Calculated properties

When Pd2CuAl [P4/mmm] is calculated with r2SCAN, the average Pd Bader charge is -1.05 e, the average Cu Bader charge is 0.15 e and the average Al Bader charge is 1.95 e.
When C24H22K2O12P4 [P-1] is calculated with HSE06, the calculated band gap is 3.92 eV.
We ran r2SCAN on ZrO2 [Pnma] and found that its heat of formation is -3.71 eV per atom. Experiment gives ZrO2 (baddeleyite, P21/c) a formation enthalpy of -258.2 kcal/mol.
We ran r2SCAN+rVV10 on Ba2Bi [I4/mmm, #139] (remark: metallic, and in good metals electrons carry most of the heat) and found that its r²SCAN Wiedemann-Franz electronic thermal conductivity κel at 300 K is 5.9 W/m·K, its bulk-to-shear modulus ratio is 1.58, its compressional wave velocity is 2.74 km/s, its speed of sound (transverse waves) is 1.61 km/s, its average acoustic velocity is 1.78 km/s, its ΘD is 150 K and its minimum lattice contribution to the thermal conductivity is 0.26 W/m·K.
When ZrCoCuIn [F-43m, #216] is calculated with r2SCAN, the average Bader volume of Zr is 14.3 Å^3, the average Bader volume of Co is 16.1 Å^3, the average Bader volume of Cu is 15.5 Å^3 and the average Bader volume of In is 18.6 Å^3.
We ran r2SCAN on Ti6ZnBi [P-6m2, #187] and found that its Weiss temperature θW is -270 K.
We ran r2SCAN+U on alpha-NaMnO2 [C2/m] and found that its me* is 1.90 m0.
When Tl3Y2CrS6 [C2/m, #12] is calculated with r2SCAN shifted to the HSE06 gap, the n (λ = 589 nm, E at 7° to a) is 3.02, the refractive index nb at 589 nm is 3.08 and the refractive index n for 589 nm light polarised almost normal to the a–b plane is 3.21.
We ran r2SCAN+rVV10 on TlScSe2 [R-3m, #166] and found that its Vzz at the Se nucleus is 2.76 ×10²¹ V/m² and its EFG asymmetry parameter η at the Se site is 0.00.
When Lu5Ni2In4 [Pbam, #55] is calculated with r2SCAN, the heat of formation is -0.57 eV per atom.
When Ge3As4 [P-43m, #215] is calculated with r2SCAN, the energy above the convex hull is 56 meV atom⁻¹, the cohesive energy is 3.31 eV per atom and the density ρ is 5.27 g/cc.
We ran r2SCAN on Zr2CTe [R3m] and found that its wavelength at the reflectance minimum is 490 nm and its minimum reflectance of the dip is 37 %.
When Pt4Si [I4/m] is calculated with r2SCAN, the volume-specific absorption cross-section σ_abs/V of a small sphere in H₂O (400–700 nm) is 20 μm²/μm³ and the volume-specific absorption cross-section σ_abs/V of a small sphere in H₂O (700–1350 nm) is 4.5 μm²/μm³.
We ran r2SCAN+rVV10 on C11H13NO [P21, #4] and found that its Vzz at the O nucleus is -13.4 ×10²¹ V/m², its EFG asymmetry parameter η at the O site is 0.53, its O NQCC (absolute value) is 8.31 MHz, its position of the highest-frequency peak in the oxygen NQR spectrum is 2.37 MHz, its Vzz at the N nucleus is -6.14 ×10²¹ V/m² and its EFG asymmetry parameter η at the N site is 0.30.
We ran r2SCAN shifted to the HSE06 gap on Sr5Ag2F12 [C2/m] and found that its threshold energy for direct absorption of 1 per micrometer is 5.51 eV, its calculated optical absorption onset relative to Eg is 0.87 eV, its threshold energy for direct absorption of 10 per micrometer is 7.28 eV, its direct absorption coefficient at 589 nm is 0.00 per μm and its theoretical maximum power conversion efficiency of a 0.5 μm thick solar cell from direct absorption is 0.0 %.
We ran r2SCAN on NiIr2Zn5 [I4/mmm, #139] and found that its nearest-neighbour Ir–Zn distance is 2.58 Å, its nearest-neighbour Ni–Zn distance is 2.58 Å and its nearest-neighbour Zn–Zn distance is 2.58 Å.